Calculated properties

| Crystal | Case | Theory | Remark | Initial-state indium 1s core-electron binding energy minus its mean value in the film without defects [eV] | Defect-induced initial-state shift in the In 1s binding energy of the same atom [eV] |
|---|---|---|---|---|---|
| amorphous In-Ga-O with In:Ga = 2:1 | In atom (bonded to 5 O and 2 H; to 6 O without the defect; 2.04 Å from the defect) at an O vacancy holding two H (charge 0; as two H on metals; the missing O was bonded to 2 In and 2 Ga; nearest metals In at 1.9 Å, Ga at 2.1 Å, In at 2.1 Å, Ga at 2.9 Å and Ga at 3.4 Å) | DFT-r2SCAN | not checked against measurements; a learned potential made the glass; includes a lasting rearrangement of the glass; with the core hole its sign may differ | 0.19 | 0.59 |
| amorphous phase of In-Ga-Zn-O with 2:3:1 cation stoichiometry | In atom (with a share of the trapped electrons; neighbours O at 2.13, 2.15, 2.18 and 2.20 Å; nearest metal In at 2.77 Å; 2.04 Å from the defect) at an O vacancy with one H 2.6 Å away (charge -1; as H on metal; the missing O was bonded to 3 In; the metals nearest to the vacant site are In at 1.5 Å, In at 2.0 Å, In at 2.3 Å, Ga at 3.1 Å and Zn at 3.2 Å) | DFT-r2SCAN | not checked against measurements; a learned potential made the glass; metals trap two of the electrons, and in HSE06 such forms are almost never as stable as charge +1; without the cell's charged background, about 0.2 eV higher per unit of positive charge; with the core hole its sign may differ | 0.01 | 0.30 |
| amorphous phase of In-Ga-Zn-O with 1:1:2 cation stoichiometry | In atom (bonded to 5 O; 3.07 Å from the defect) at interstitial H (charge -1; as a hydroxyl; nearest metals Ga at 2.3 Å, Zn at 2.4 Å, In at 3.0 Å, Ga at 3.1 Å and In at 3.1 Å) | DFT-r2SCAN | not checked against measurements; a learned potential made the glass; it may ionize in a larger cell; metals trap two of the electrons, and in HSE06 such forms are almost never as stable as charge +1; without the cell's charged background, about 0.2 eV higher per unit of positive charge; with the core hole its sign may differ | -0.40 | -0.10 |
| amorphous In-Ga-Zn oxide (In:Ga:Zn = 3:2:1) | In atom (with a share of the trapped electrons; neighbours O at 2.10, 2.16, 2.25 and 2.35 Å; nearest metal In at 2.94 Å; 1.9 Å from the defect) at an O vacancy with one H 2.4 Å away (charge -1; as H on metal; the missing O was bonded to 1 In, 1 Ga and 2 Zn; the metals nearest to the vacant site are In at 1.7 Å, In at 1.9 Å, Ga at 2.5 Å, In at 2.5 Å and In at 3.4 Å) | DFT-r2SCAN | not checked against measurements; a learned potential made the glass; it may ionize in a larger cell; metals trap two of the electrons, and in HSE06 such forms are almost never as stable as charge +1; without the cell's charged background, about 0.2 eV higher per unit of positive charge; with the core hole its sign may differ | -0.01 | 0.10 |
| amorphous In-Ga-Zn oxide (In:Ga:Zn = 10:1:1) | In atom (bonded to 6 O; 3.44 Å from the defect) at an O vacancy holding one H (charge -1; as H on metal; the missing O was bonded to 3 In and 1 Zn; nearest metals In at 2.1 Å, In at 2.1 Å, Zn at 2.2 Å, In at 2.6 Å and Zn at 3.7 Å) | DFT-r2SCAN | not checked against measurements; a learned potential made the glass; it may ionize in a larger cell; metals trap two of the electrons, and in HSE06 such forms are almost never as stable as charge +1; without the cell's charged background, about 0.2 eV higher per unit of positive charge; with the core hole its sign may differ | -0.16 | -0.34 |
| amorphous phase of In-Ga-Zn-O with 1:1:4 cation stoichiometry | In atom (bonded to 6 O; 2.48 Å from the defect) at interstitial H (charge +1; as a hydroxyl; nearest metals Zn at 2.4 Å, In at 2.5 Å, Zn at 2.5 Å, In at 2.6 Å and Zn at 2.7 Å) | DFT-r2SCAN | not checked against measurements; a learned potential made the glass; includes a lasting rearrangement of the glass; without the cell's charged background, about 0.2 eV higher per unit of positive charge; with the core hole its sign may differ | 0.06 | 0.25 |
| amorphous phase of In-Ga-Zn-O with 1:4:1 cation stoichiometry | In atom (with a share of the trapped electrons; neighbours O at 2.11, 2.30, 2.44 and 2.55 Å; nearest metal Ga at 2.75 Å; 3.47 Å from the defect) at interstitial H (charge -1; as a hydroxyl; nearest metals Ga at 2.5 Å, Zn at 2.7 Å, In at 2.7 Å, Ga at 3.0 Å and In at 3.0 Å) | DFT-r2SCAN | not checked against measurements; a learned potential made the glass; it may ionize in a larger cell; metals trap two of the electrons, and in HSE06 such forms are almost never as stable as charge +1; includes a lasting rearrangement of the glass; without the cell's charged background, about 0.2 eV higher per unit of positive charge; with the core hole its sign may differ | -0.04 | -0.43 |
| amorphous phase of In-Ga-Zn-O with 2:1:1 cation stoichiometry | In atom (bonded to 5 O; to 6 O without the defect; 3.24 Å from the defect) at interstitial H (charge -1; as a hydroxyl; nearest metals Zn at 2.6 Å, In at 2.7 Å, In at 3.0 Å, In at 3.1 Å and In at 3.1 Å) | DFT-r2SCAN | not checked against measurements; a learned potential made the glass; metals trap two of the electrons, and in HSE06 such forms are almost never as stable as charge +1; includes a lasting rearrangement of the glass; without the cell's charged background, about 0.2 eV higher per unit of positive charge; with the core hole its sign may differ | 0.56 | 0.06 |
| amorphous In-Zn-O with In:Zn = 1:2 | In atom (bonded to 5 O and 1 H; to 6 O without the defect; 2.04 Å from the defect) at an O vacancy holding one H (charge -1; as H on metal; the missing O was bonded to 3 In and 1 Zn; nearest metals In at 2.2 Å, In at 2.2 Å, Zn at 2.3 Å, In at 2.3 Å and In at 3.1 Å) | DFT-r2SCAN | not checked against measurements; a learned potential made the glass; it may ionize in a larger cell; metals trap two of the electrons, and in HSE06 such forms are almost never as stable as charge +1; without the cell's charged background, about 0.2 eV higher per unit of positive charge; with the core hole its sign may differ | 0.04 | 0.34 |
| amorphous In-Zn oxide (In:Zn = 5:1) | In atom (bonded to 5 O; 3.79 Å from the defect) at interstitial H (charge -1; as H on metal; nearest metals In at 1.9 Å, In at 2.0 Å, In at 2.9 Å, In at 3.1 Å and In at 3.3 Å) | DFT-r2SCAN | not checked against measurements; a learned potential made the glass; usually not the lowest form at this charge; includes a lasting rearrangement of the glass; without the cell's charged background, about 0.2 eV higher per unit of positive charge; with the core hole its sign may differ | 0.25 | -0.10 |
| amorphous In-Zn-O with In:Zn = 1:1 | In atom (bonded to 6 O; to 7 O without the defect; 2.45 Å from the defect) at an O vacancy (charge +2; the missing O was bonded to 2 In and 2 Zn; nearest metals Zn at 2.4 Å, In at 2.5 Å, Zn at 2.7 Å, In at 2.8 Å and Zn at 2.9 Å) | DFT-r2SCAN | not checked against measurements; a learned potential made the glass; without the cell's charged background, about 0.2 eV higher per unit of positive charge; with the core hole its sign may differ | 0.40 | 0.36 |
| amorphous In-Ga-Zn oxide (In:Ga:Zn = 4:1:1) | In atom (bonded to 6 O; 3.63 Å from the defect) at an O vacancy (charge 0; the missing O was bonded to 4 In; nearest metals In at 1.6 Å, In at 1.9 Å, In at 2.0 Å, In at 2.7 Å and In at 3.6 Å) | DFT-r2SCAN | not checked against measurements; a learned potential made the glass; with the core hole its sign may differ | 0.46 | 0.10 |